Calculated properties

compound, space group, case, functional, remark, result
Ga5AlP5Sb, Pmm2, "N substituting for P (site 2 of 5), 1 in 20", DD-RSH-CAM, -, computed largest eigenvalue gap in the neighborhood of the Fermi level 0.992 eV; computed occupied-unoccupied gap 0.992 eV
MgLa₃Pt₂AuIn₂, Amm2, "Ge incorporated on the In sublattice (Ge_{In}), substituted fraction x = 1/8", DFT-PBEsol, -, DOS within ~0.4 eV of E_F 0.621 states/eV per atom
HfMoSi, P31m, "W incorporated on the Mo sublattice (W_{Mo}), substituted fraction x = 1/9", vdW-DF, doubtful: it includes the strain energy of another functional's geometry, energy of substitution 0.31 eV
La₄InGa₂, R3̄m, "Si incorporated on the In sublattice (Si_{In}), substituted fraction x = 1/4", DFT-r2SCAN, -, "lattice parameter along the a axis 5.335 Å; c 26.00 Å; ⟨d_NN⟩ (dopant site, 14-fold coordination) 3.451 Å; lattice volume change on a per-atom basis 0.081 %"
Nb₄ZnAlC₂, P6̄m2, "W incorporated on the Nb sublattice (W_{Nb}) (site 1 of 2), substituted fraction x = 1/16", r²SCAN+SOC, -, DOS within ~0.4 eV of E_F 0.437 states/eV per atom
Al4NP3, R3m, "(11-20) surface, 5.5 Å film", DFT (LDA), -, ionisation energy 5.59 eV
PdCuGa, -, "(100) film, about 8 Å thick, with Li for the outermost Cu", DFT-PBEsol, doubtful, DOS within ~0.2 eV of E_F 0.502 states/eV per atom
LaFeF₆(001) slab, Fm3̄m, thickness t = 12.8 Å, DFT-HSE06, -, specific surface energy 0.51 J/m^2